When a (010)-oriented surface of Nb₂GaScO₈ (P2) is calculated with r²SCAN, the surface energy σ is 0.89 J/m^2.

We ran r²SCAN on a (112̄1)-oriented surface of Mo₆V₂Ti (P3̄1m) and found that its vacuum work function is 3.59 eV.